Q: What does TASK give for a •Si≡C3 center with H added close to the interface of SiO2 with (1-100)-oriented 4H-SiC (0.4 Å into the 4H-SiC from interface 2) (remark: one site in one model; one charge is only metastable; a lower structure may be missing; the defect moves or rebonds away from this site; the same calculation in HSE06 missed its lab check)?
A: The thermodynamic transition level ε(+1/0) relative to the 4H-SiC valence band maximum is -0.04 eV.